First-principles data

Rb₆Na₂Au₄BiSb₃ (space group Cm) by BLYP (remark: doubtful: it includes the strain energy of another functional's geometry) → energy of mixing from Rb3NaAu2Sb2 and Rb3NaAu2Bi2 in the Pm structure 2.447 meV/atom